Crystal & System & Method & Remark & Solution energy (taking up monoclinic HfO2 and giving off rutile TiO2) [eV per Hf] & Change in vacuum-level discontinuity on dopant incorporation (surface near the dopants minus remote surface) [eV] \\
\hline
substrate-free TiO$_{2}$ film (tetragonal rutile, P42/mnm) with (110) orientation and 6 layers of cations & 2x1 cell, bare film, Hf-doped at 1 Ti sites, cell area 38 Å², dopants at the surface cation sites & r2SCAN on r2SCAN+rVV10 geometries & not checked against measurements & 0.672 & 0.22 \\